Simulation summary

gaseous W(CO)5(SMe2) (name: pentacarbonyl(dimethyl sulfide)tungsten) was studied in ωB97X-D3(BJ), where its ∠(C–W–S)_max equals 179 °.